DFT results

| Formula | Symmetry | Functional | Optical birefringence | Refractive index (RI) | measured |
|---|---|---|---|---|---|
| tetragonal Na$_3$(BF$_4$)F$_2$ | No. 82 | r2SCAN, of the electrons alone, at long wavelengths | 0.000 | 1.337 | - |
| trigonal SnB$_2$O$_3$F$_2$ | No. 143 | r2SCAN, of the electrons alone, at long wavelengths | 0.061 | 1.821 | - |
| trigonal Li$_2$ZrF$_6$ | - | r2SCAN, of the electrons alone, at long wavelengths | 0.008 | 1.510 | - |
| Tl2P2S6 | Immm | r2SCAN, of the electrons alone | 0.237 | 2.414 | - |
| K2AlF5 | P4/mmm | r2SCAN, of the electrons alone, at long wavelengths | 0.023 | 1.351 | - |
| SnIBr | Pnma | r2SCAN, of the electrons alone | 0.337 | 2.506 | - |
| LiBO2 | P21/c | r2SCAN, of the electrons alone, at long wavelengths | 0.114 | 1.597 | - |
| monoclinic SbAsO$_4$ | No. 11 | r2SCAN, of the electrons alone | 0.254 | 1.979 | - |
| wurtzite InSb | No. 186 | HSE06+D3, of the electrons alone, at long wavelengths | 0.064 | 3.498 | InSb (F-43m): refractive index = 3.96 (below the gap) |
| monoclinic Tl$_2$Hg$_3$Se$_4$ | No. 15 | r2SCAN, of the electrons alone, at long wavelengths | 0.267 | 3.160 | - |
| monoclinic Cs$_4$BaI$_6$ | No. 12 | r2SCAN, of the electrons alone | 0.017 | 1.641 | - |
| BiSeBr | Pnma | r2SCAN, of the electrons alone, at long wavelengths | 0.456 | 3.034 | - |
| GaTeI | P21/c | r2SCAN, of the electrons alone, at long wavelengths | 0.461 | 2.533 | - |
| orthorhombic CsAuSe | No. 63 | r2SCAN, of the electrons alone, at long wavelengths | 0.476 | 2.121 | - |
| monoclinic LiBeF$_3$ | No. 15 | r2SCAN, of the electrons alone, at long wavelengths | 0.005 | 1.397 | LiBeF3 (phase not stated): refractive index = 1.35 |
| monoclinic PdPtP$_4$ | No. 14 | r2SCAN, of the electrons alone, at long wavelengths | 0.908 | 4.404 | - |
| orthorhombic CsClF$_4$ | No. 65 | HSE06, of the electrons alone, at long wavelengths | 0.217 | 1.483 | - |
| ScSeCl | Pmmn | r2SCAN, of the electrons alone | 0.676 | 2.347 | - |
| rhombohedral perovskite CsGeBr$_3$ | - | r2SCAN, of the electrons alone, at long wavelengths | 0.024 | 2.274 | - |
| monoclinic HfCl$_2$F$_2$ | No. 13 | r2SCAN, of the electrons alone, at long wavelengths | 0.167 | 1.606 | - |
| tetragonal MgIn$_2$Se$_4$ | No. 82 | r2SCAN, of the electrons alone, at long wavelengths | 0.042 | 2.446 | - |
| tetragonal ThNBr | No. 129 | r2SCAN, of the electrons alone, at long wavelengths | 0.172 | 2.408 | - |
| GaMoO4 | C2/m | r2SCAN, of the electrons alone, at long wavelengths | 0.673 | 2.586 | - |
| PbFCl-type CaBrF | P4/nmm | r2SCAN, of the electrons alone, at long wavelengths | 0.070 | 1.761 | - |